Calculated properties

r²SCAN gives oxygen vacancy in amorphous In–Ga–Zn–O (In:Ga:Zn = 10:1:1) (177-atom sample no. 1) (remark: a learned potential made the glass; not checked against measurements) an all-O-site mean energy relative to the global minimum found, q = +2, each site only locally optimized of 1.60 eV.